First-principles data

| Compound | Space group | Case | Functional | Remark | Result |
|---|---|---|---|---|---|
| 4H-SiC | P63mc | Tc on Si's site, 4H polytype, charge 0, spin 1/2, on the quasi-cubic site of Si, about C1 symmetry, nucleus: Si with 4 C at 1.87 to 1.89 Å, 3.12 Å from the atom with the most spin | DFT-HSE06 | - | site spin magnetisation (Voronoi-cell integration) 0.014 electrons; atomic s spin population ρs (PAW sphere) 0.004 electrons; p contribution to the site's PAW-sphere spin magnetisation 0.008 electrons; atomic d spin population ρd (PAW sphere) 0.001 electrons |
| monoclinic HfO₂ | - | complex of Nb at the Hf position and a native O interstitial, charge -2, spin 1/2, about C1 symmetry, nucleus: Hf with 8 O at 2.07 to 2.53 Å, 3.37 Å from the atom with the most spin | PBEsol on HSE06 geometries | - | site spin magnetisation (Voronoi-cell integration) 0.007 electrons |
| m-ZrO₂ | - | complex of F at the O position and F at the O position, charge +1, spin 1/2, on the O site with 3 Zr at a mean 2.09 Å and the O site with 3 Zr at a mean 2.09 Å, about C1 symmetry, nucleus: F with 3 Zr at 2.15 to 2.29 Å, part of the defect, 2.21 Å from the atom with the most spin | PBEsol on HSE06 geometries | - | site spin magnetisation (Voronoi-cell integration) 0.037 electrons |
| zinc-blende GaP | F-43m | Si on Ga's site next to a vacancy of Ga, charge +1, spin 3/2, about Cs symmetry, nucleus: P with 3 Ga at 2.34 to 2.37 Å, 3.92 Å from the atom with the most spin, mean of 2 alike | DD-PBE0 on HSE06 geometries | the ground state is unsure | site spin magnetisation (Voronoi-cell integration) 0.563 electrons |